Simulation summary

ZrSnO4 [I41/a] by r²SCAN shifted to the HSE06 gap → RI (long-wavelength limit) 2.09, ε_inf 4.37, real refractive index (589 nm) 2.13, long-wavelength Δn 0.070, Δn(589 nm) 0.075, Abbe's number 36
CeHg2Co3F12 [C2/m] by r²SCAN+U shifted to the HSE06 gap → RI (long-wavelength limit) 1.72, ε_inf 2.97, real refractive index (589 nm) 1.91, long-wavelength Δn 0.272, Δn(589 nm) 0.819, absorption threshold for vertical transitions at α = 1 μm⁻¹ 1.67 eV